crystal & space group & theory & remark & alloy formation enthalpy from the P4/mmm parent compounds Ti₅Zn₄Al and Ti₅Zn₄Ga [meV per atom] \\
\hline
Ti10Zn8AlGa & I4/mmm & r²SCAN+D3(BJ) & doubtful: it includes the strain energy of another functional's geometry & 15.33 \\